Calculated properties

hexagonal HfB2 (space group P6/mmm, #191), Na dopant on a Hf site, chemical-potential range limited by precipitation of the pure elements or by vacancies forming spontaneously, without other compounds as competing phases
functional: optB86b-vdW on r2SCAN geometries
remark: not checked against measurements; may not be converged with the cell's size
defect formation energy of dissolved Na, Hf-rich chemical potentials, bulk Na reference: 3.96 eV
defect formation energy of dissolved Na, B-rich chemical potentials, bulk Na reference: 0.84 eV

hexagonal Ti3SiC2 (space group P63/mmc, #194), Mo dopant on a Si site
functional: r2SCAN
remark: not checked against measurements
solution energy of Mo relative to bulk Mo and bulk Si: 1.61 eV